Task: estimate the PBE result for the (100) face of ordered PdGe0.5Si0.5 (Pmn21) (film thickness 5.2 Å).
Answer: work function 4.59 eV

Task: estimate the r2SCAN result for the (001) face of TiTa2C3 (Immm) (film thickness 18.8 Å) (remark: doubtful: it includes the strain energy of another functional's geometry).
Answer: surface energy 3.82 J/m2

Q: What does PBE give for BiPdRb2As (Amm2)?
A: The hole mass (harmonic mean over directions) is 0.736 m_e.

Task: estimate the PBEsol result for CoSnO3 (cobalt metastannate) (R-3).
Answer: energy of formation -1.22 eV/atom

Task: estimate the vdW-DF-C09 result for a neutral N interstitial in rhombohedral Sb (R-3m) (32-atom cell).
Answer: density of states within about 0.4 eV of the Fermi level 0.315 states/eV per atom

Q: What does PBE+D3(BJ) give for an ultrathin sheet of InTe (indium monotelluride) (P-6m2) (1L nanosheet) (remark: doubtful)?
A: The mean electron mass is 0.15 m_e.

Task: estimate the vdW-DF result for the (010) surface of Ta2WCN2 (Amm2) (8.8 Å film).
Answer: work function 4.14 eV

Q: What does PBE+D3(BJ) give for GaInSSe (R3m)?
A: The lattice constant a is 3.804 Å and the lattice constant c is 24.00 Å.

Task: estimate the PBE+D3(BJ) result for P replacing Se in ZrHfS3Se (P3m1) (1 of 4 replaced) (remark: doubtful).
Answer: net spin moment of the cell 0.313 μB and largest spin moment on one atom 0.048 μB

Q: What does PBEsol give for the (010) face of In3PSb2 (Imm2) (film thickness 20.1 Å)?
A: The calculated band gap is 0.16 eV.

Q: What does HSE06 give for NiAl2O4 (nickel aluminate) (Fd-3m)?
A: The largest spin moment on one atom is 1.676 μB.

Q: What does PBEsol give for W replacing Hf in Zr2HfN3 (P-6m2) (25% W-doped)?
A: The density of states within about 0.4 eV of the Fermi level is 0.301 states/eV per atom.

Task: estimate the r2SCAN+rVV10 result for the (110) surface of AlN (F-43m) (4.6 Å film) (remark: doubtful: it includes the strain energy of another functional's geometry).
Answer: surface energy 2.82 J/m2

Q: What does PBE+D3(BJ) give for a neutral S vacancy (site 5 of 6) in WMoS3Te (P3m1) (36-atom cell)?
A: The calculated widest gap near the Fermi level is 0.249 eV and the calculated gap between filled and empty levels is 0.000 eV.

Q: What does PBEsol give for PbZr2SiO8 (I-4m2)?
A: The volume is 12.4 Å³/atom.

Task: estimate the PBE+D4 result for a neutral missing Se atom (site 4 of 7) in ordered GaSe0.875S0.125 (P3m1) (48-atom supercell).
Answer: calculated widest gap near the Fermi level 0.367 eV and calculated gap between filled and empty levels 0.367 eV

Task: estimate the PBE result for Nb replacing Hf (3-fold site) in eta-Hf3N2 (R-3m) (1 of 21 replaced).
Answer: lattice constant a 3.213 Å, lattice constant c 23.28 Å, mean distance from the doped site to its 3 nearest neighbours 2.288 Å and change in volume per atom -0.565 %

Task: estimate the LDA result for Al2GaSbAs2 (F222).
Answer: calculated band gap 0.58 eV

Task: estimate the r2SCAN result for the (001) surface of AgCu (P4/nmm) (21.5 Å film).
Answer: surface energy 1.03 J/m2

Q: What does rev-vdW-DF2 give for neutral antisite Mo on the Te sublattice (next to 3 Mo) in MoWSe2Te2 (P3m1) (24-atom supercell)?
A: The mean outward shift of the defect site's first shell of neighbours is -0.099 Å and the largest shift of a host atom is 0.114 Å.

Q: What does PBEsol give for a neutral Ir vacancy in RuIr2Si6 (P-3m1) (36-atom cell)?
A: The density of states within about 0.4 eV of the Fermi level is 0.353 states/eV per atom.

Task: estimate the LDA result for the (010) face of Ti2LiNaO4 (C2/m) (film thickness 5.8 Å).
Answer: work function 2.60 eV

Q: What does HSE06@PBE give for the (001) face of rock-salt lead telluride (film thickness 12.9 Å)?
A: The ionization energy is 4.75 eV.
As measured, PbTe (Fm-3m) has an ionisation energy of 5 eV (photoemission threshold).

Q: What does PBEsol+D3(BJ) give for Al2GaIn2PAs4 (Cm)?
A: The hole mass (harmonic mean over directions) is 0.102 m_e.